DFT results

r2SCAN+U run on MnTiO4 (space group Pmc21, #26) finished: min. optical phonon freq. (Γ point) = 50 cm⁻¹
DD-r2SCANH with spin-orbit coupling run on MgBe3GeN4 (space group P3m1, #156) finished: computed energy gap = 3.3 eV